First-principles data

[DFT-LDA] A15 Mo3Si in Pm-3n, neutral Si vacancy, 32-atom cell, Si-rich: E_f = 3.70 eV
[GGA-PBEsol] ordered Zr0.5Ti0.5Si in Pmn21, neutral Zr self-interstitial, 32-atom cell, chemical potentials of the pure elements: E_f = 4.36 eV
[GGA-PBE] NbWS2Se2 in P-6m2, neutral antisite S on the Se sublattice, 24-atom cell, chemical potentials of the pure elements (remark: doubtful: it includes the strain energy of another functional's geometry): E_f = -0.59 eV
[SevenNet-l3i5+D3(BJ) (machine-learned potential)] alpha-LiAlO2 in R-3m, neutral Al vacancy, 64-atom cell, from the pure elements: E_f = 11.35 eV
[GGA-PBEsol] Hf2Au in I4/mmm, neutral vacancy on the Hf sublattice, biaxially strained by -0.75% in the (001) plane, supercell of 27 atoms, hafnium-rich: E_f = 3.42 eV
[PET-OMat-S (machine-learned potential)] GaAl2N3 in P63mc, neutral vacancy on the Al sublattice (site 2 of 2), 48-atom cell, chemical potentials of the pure elements: E_f = 8.66 eV
[DFT-LDA] CuZnO2 in P3m1, neutral Cu-on-Zn antisite, 36-atom cell, from the pure elements: E_f = 2.10 eV
[SCAN] RuNiSi4 in P4/mmm, neutral vacancy on the Ni sublattice, 24-atom cell, chemical potentials of the pure elements (remark: doubtful: it includes the strain energy of another functional's geometry): E_f = 2.72 eV
[optB88-vdW] wurtzite AlN in P63mc, neutral N vacancy, 36-atom cell, Al-rich (remark: doubtful: it includes the strain energy of another functional's geometry): E_f = 3.21 eV
[GGA-PBEsol] half-Heusler NbFeSb, neutral Cu at an interstitial site, 24-atom cell, chemical potentials of the pure elements: E_f = 2.05 eV
[PET-OMat-S (machine-learned potential)] 2H-SiC in P63mc, neutral vacancy on the Si sublattice, 36-atom simulation cell, Si-rich chemical potentials: E_f = 7.62 eV
[MACE-MPA-0 (machine-learned potential)] KHg2 in Imma, neutral K vacancy, 24-atom cell, K-rich: E_f = 1.02 eV
[GGA-PBEsol] Hg3Zn3SeTe5 in P3m1, neutral H interstitial, 36-atom cell, from the pure elements: E_f = 1.19 eV
[PET-OMat-S+D3(BJ) (machine-learned potential)] SnPtS4 in P2/m, neutral S self-interstitial, 24-atom cell, chemical potentials of the pure elements: E_f = 1.93 eV
[MACE-MPA-0 (machine-learned potential)] Mg2Cd2SeTe3 in Pmmm, neutral vacancy on the Se sublattice, 32-atom cell, chemical potentials of the pure elements: E_f = 1.81 eV
[PW91] SnSi2C3 in P3m1, neutral vacancy on the Sn sublattice, 24-atom cell, chemical potentials of the pure elements: E_f = 4.47 eV
[GGA-PBEsol] ordered Hf0.75Zr0.25O2 in P-42m, neutral vacancy on the O sublattice (10-fold site), 24-atom cell, chemical potentials of the pure elements: E_f = 6.19 eV
[GGA-PBEsol] Pb2HfTiO6 in P4mm, neutral vacancy on the Hf sublattice, 40-atom cell, chemical potentials of the pure elements (remark: doubtful): E_f = 13.42 eV
[GGA-PBEsol] Ru2Al3 in I4/mmm, neutral Al vacancy (next to 6 Al and 8 Ru), 45-atom cell, Ru-rich: E_f = 3.38 eV
[r²SCAN] Hf8C5 in R-3m, neutral vacancy on the C sublattice (site 3 of 3), 26-atom simulation cell, C-rich chemical potentials (remark: doubtful: it includes the strain energy of another functional's geometry): E_f = 2.54 eV
[MACE-MPA-0 (machine-learned potential)] KHgSb in P63/mmc, neutral antisite Hg on the Sb sublattice, 24-atom cell, chemical potentials of the pure elements: E_f = 0.65 eV
[r²SCAN+rVV10] macedonite (PbTiO3), neutral antisite Pb on the Ti sublattice, (001) biaxial strain ε = +2%, 40-atom cell, relative to the pure elements: E_f = 7.81 eV
[LAK] Al3As2Sb in Cm, neutral antisite Sb on the Al sublattice (next to 3 As and 1 Sb), 30-atom cell, chemical potentials of the pure elements (remark: doubtful: it includes the strain energy of another functional's geometry): E_f = 2.47 eV
[GGA-PBEsol] CrTaO4 in Cmmm, neutral antisite Cr on the Ta sublattice, 24-atom cell, chemical potentials of the pure elements: E_f = 2.99 eV